Computed values

r2SCAN+rVV10 run on AgTeO3 (space group #11) finished: shear modulus = 40 GPa, Young's modulus = 105 GPa
r²SCAN run on Y2CBr (space group #141) finished: shear modulus = 43 GPa, Young's modulus = 111 GPa
r2SCAN+rVV10 run on ScAuSi (space group #216) finished: shear modulus = 53 GPa, Young's modulus = 138 GPa
r²SCAN run on YPd3S4 (space group #223), no spin finished: shear modulus = 28 GPa, Young's modulus = 79 GPa
r2SCAN+rVV10 run on V2O5 (space group #12) finished: shear modulus = 27 GPa, Young's modulus = 70 GPa
r2SCAN+U run on Ho2CoPa4O14 (space group #136) finished: shear modulus = 51 GPa, Young's modulus = 137 GPa
r²SCAN run on TaCo (space group Pm-3m) finished: shear modulus = 101 GPa, Young's modulus = 263 GPa
r²SCAN run on LuScS3 (space group #70), no spin finished: shear modulus = 40 GPa, Young's modulus = 97 GPa
r2SCAN+rVV10 run on HgAu2SnSe4 (space group #23) finished: shear modulus = 11.8 GPa, Young's modulus = 30.7 GPa
r²SCAN run on BaCeO3 (space group Imma) finished: shear modulus = 49 GPa, Young's modulus = 129 GPa
r²SCAN run on rutile MnO2 finished: shear modulus = 118.5 GPa, Young's modulus = 308 GPa
r2SCAN+rVV10 run on Tl2YCuTe3 (space group #194) finished: shear modulus = 20 GPa, Young's modulus = 52 GPa
r²SCAN run on NbO2F (space group #191) finished: shear modulus = 75.3 GPa, Young's modulus = 190 GPa
r²SCAN run on Pd2InBi (space group #123) finished: shear modulus = 24 GPa, Young's modulus = 68 GPa
r²SCAN run on Al(OH)F2 (space group Cc) finished: shear modulus = 73 GPa, Young's modulus = 160 GPa
r²SCAN run on ordered Sc3Cd0.5Zn0.5N (space group #225) finished: shear modulus = 90 GPa, Young's modulus = 213 GPa
r²SCAN run on V3B4 (space group #71) finished: shear modulus = 249 GPa, Young's modulus = 582 GPa
r2SCAN+rVV10 run on NpTe (space group Fm-3m) finished: shear modulus = 31 GPa, Young's modulus = 80 GPa
r²SCAN run on RhSb (space group Pnma), no spin finished: shear modulus = 64 GPa, Young's modulus = 167 GPa
r²SCAN run on Ba3MgSi2O8 (space group #164) finished: shear modulus = 55 GPa, Young's modulus = 141 GPa
r²SCAN run on SrSn (space group #63) finished: shear modulus = 23 GPa, Young's modulus = 58 GPa
GGA-PBE run on ErV2Ga4 (space group #139) finished: shear modulus = 74 GPa, Young's modulus = 184 GPa
r2SCAN+rVV10 run on Rb2Be2O3 (space group #64) finished: shear modulus = 21 GPa, Young's modulus = 56 GPa
r2SCAN+U run on Co2O3 (space group #167) finished: shear modulus = 172 GPa, Young's modulus = 428 GPa
GGA-PBE run on Rh3Te8 (space group R-3) finished: shear modulus = 41.3 GPa, Young's modulus = 101 GPa
GGA-PBE run on VSiB (space group #63) finished: shear modulus = 188 GPa, Young's modulus = 440 GPa
r²SCAN run on YIrGa (space group P-62m), no spin finished: shear modulus = 40 GPa, Young's modulus = 108 GPa
r²SCAN run on W2Pt4Sb (space group #123) finished: shear modulus = 85.6 GPa, Young's modulus = 224 GPa
r2SCAN+rVV10 run on K4BaU3O12 (space group #229) finished: shear modulus = 34 GPa, Young's modulus = 91 GPa
r²SCAN run on NiPdGe (space group #129) finished: shear modulus = 58 GPa, Young's modulus = 156 GPa
r2SCAN+rVV10 run on BaNbO2N (space group #99) finished: shear modulus = 77 GPa, Young's modulus = 192 GPa
r²SCAN run on CsUOCl4 (space group #83) finished: shear modulus = 12 GPa, Young's modulus = 30 GPa